DFT results

1. columbium (No. 229), silver interstitial migration: RPBE on r2SCAN geometries (remark: the same calculation in r2SCAN missed its lab check) height of the highest saddle point above the substitutional configuration of the diffusing atom 3.85 eV